Simulation summary

Formula & System & Functional & Remark & Infrared intensity lost (per cell, as that of one line of the same height) [km/mol] \\
\hline
Q³ α-cristobalite SiO2(101) surface (4.9 SiOH nm⁻²) & loss peak (mostly the O-H stretch of weakly hydrogen-bonded OH bonded to Si; the higher in wavenumber of 2 such) in the infrared difference spectrum (after less before, reacting groups only, field normal to the surface, 20 cm-1 line width) of the step O-H* + Hf(MeCp)2Me(OMe) → O-Hf(MeCp)2Me* + MeOH, cell covering 1.6 square nanometres & r2SCAN+rVV10 & not checked against measurements; the product may have lower forms & 10 \\
β-phase Si3N4 (0001) surface with areal densities of 6.0 NH2/nm² and 6.0 NH/nm² & loss peak (mostly the antisymmetric N-H stretch of weakly hydrogen-bonded NH2 bonded to Hf and Si) in the infrared difference spectrum (after less before, reacting groups only, field normal to the surface, 20 cm-1 line width) of the step N-HfCl3* + N2H4 → N-HfCl2(NHNH2)* + HCl (earlier: HfCl4 binds at N-H and loses Cl as HCl), cell covering 1.5 square nanometres & r2SCAN+rVV10 & not checked against measurements; the product may have lower forms & 8.3 \\
a-InGaZnO4 (6.9 OH/nm²) & loss peak (mostly the O-H stretch of OH bonded to Ga) in the infrared difference spectrum (after less before, reacting groups only, field normal to the surface, 20 cm-1 line width) of the step O-H* + HfCl4 → O-HfCl3* + HCl, cell covering 1.2 square nanometres & r2SCAN+rVV10 & not checked against measurements; one small patch, and a learned potential made the glass; the product may have lower forms & 7.9 \\
(NH2 + H)/Si(100)-(2×1) with one pair on every dimer and all pairs oriented alike along the row & loss peak (mostly the symmetric N-H stretch of NH2 bonded to Si) in the infrared difference spectrum (after less before, reacting groups only, field normal to the surface, 20 cm-1 line width) of the step N-H* + HfCl4 → N-HfCl3* + HCl, cell covering 1.2 square nanometres & r2SCAN+rVV10 & not checked against measurements; the product may have lower forms & 11 \\
AlN(10-10) surface with each top-layer Al capped by one NH2 and each top-layer N by one H & loss peak (mostly the scissor of NH2 bonded to Hf) in the infrared difference spectrum (after less before, reacting groups only, field normal to the surface, 20 cm-1 line width) of the step N-H* + N-Hf(NH2)3* → (N)2Hf(NH2)2* + NH3 (earlier: HfCl4 binds at N-H and loses Cl as HCl, then NH3 replaces the grafted group's Cl with NH2, releasing HCl (three times)), cell covering 0.9 square nanometres & r2SCAN+rVV10 & not checked against measurements; the product may have lower forms & 32 \\